First-principles data

* L12 NbRu3 (Pm-3m), As substituting for Nb, 1 in 8: optB88-vdW density of states N(E) averaged over approximately E_F ± 0.4 eV 1.082 states/eV per atom
* AlCr₂S₆Sc (R3), neutral antisite aluminum on the chromium sublattice (Al(Cr)) (site 2 of 2), periodic cell with 30 atoms: LDA calculated largest spacing between adjacent energy levels near the Fermi level 0.676 eV, calculated E_LUMO − E_HOMO 0.676 eV